Computed values

At the LAK on r2SCAN geometries level, an O atom (bonded to 3 In and 1 Ga at 1.90 to 2.56 Å) in amorphous form of InGaZnO<sub>4</sub> (defect-free, melt-quenched sample 5) (remark: such values missed their lab check; a learned potential made the glass) shows a ¹⁷O quadrupolar coupling constant C_Q of -2.04 MHz.